Calculated properties

Crystal	System	Method	Force on the AlO group directed back towards the surface at 65.92 fs [eV/Å]	Force on the AlO group directed back towards the surface at 79.43 fs [eV/Å]	Force on the AlO group directed back towards the surface at 97.04 fs [eV/Å]	Force on the AlO group directed back towards the surface at 114.08 fs [eV/Å]
initially bare Al(111), then modified (added O: 1.2 per nm²)	recoil ejection of AlO from the surface, kick along the outward normal to the group AlO as a whole with ligands that it shared with its neighbours, which has 9 Al-Al and 2 O-Al bonds to the surface and whose Al lies 0.76 Å below the highest atom, 0.83 nm² cell at 0 K, one trajectory after a recoil of 11.1 eV	r2SCAN molecular dynamics	1.82	1.38	0.63	0.17